Computed values

[MS1] rocksalt mercuric oxide, at 4 gigapascals: density of states within about 0.2 eV of the Fermi level = 0.379 states/eV per atom, mean Fermi velocity = 3.217 10⁵ m/s
[PBEsol] orthorhombic Ni2PtSi (Pmma) (remark: doubtful: the cell's symmetry or starting geometry may have kept it from a lower structure): density of states within about 0.2 eV of the Fermi level = 0.621 states/eV per atom
[PBEsol] orthorhombic LiMoPO (Pmma), +2.4% isotropic strain within the (100) plane: density of states within about 0.2 eV of the Fermi level = 0.648 states/eV per atom, energy relative to the unstrained cell = 7.451 meV/atom, mean in-plane stress, positive in tension = 3.599 GPa
[PBEsol] tetragonal AgCu8 (I4/mmm): density of states within about 0.2 eV of the Fermi level = 0.282 states/eV per atom, energy relative to the P-31m structure = -7.29 meV/atom
[HSE12s] Ti4O5 (I4/m), -1% biaxial strain in the (001) plane: density of states within about 0.2 eV of the Fermi level = 0.201 states/eV per atom, energy relative to the unstrained cell = 3.358 meV/atom, mean in-plane stress, positive in tension = -5.567 GPa
[mBEEF] tetragonal Hf5TaAg2 (P-4m2): density of states within about 0.2 eV of the Fermi level = 0.918 states/eV per atom
[GW (G₀W₀@PBE)] trigonal Al3CoNi (P3m1): density of states within about 0.2 eV of the Fermi level = 0.718 states/eV per atom
[r2SCAN] TiCr2 (Fd-3m), +2.4% uniaxial strain along [111] (remark: doubtful: the k-mesh, or the interpolation on it, may be too coarse): density of states within about 0.2 eV of the Fermi level = 0.504 states/eV per atom